Simulation summary

HSE06 predicts that a 2D sheet of BiSbSeTe2 has a calculated min. direct gap of 1.389 eV. In the lab, LaH3 (Fm-3m) shows an optical gap of 1.87 eV. r²SCAN gives LaH3 (lanthanum(III) hydride) (space group No. 225) (remark: doubtful: the gap is so narrow that the bands may be crossed or inverted) a calculated min. direct gap of 0.281 eV.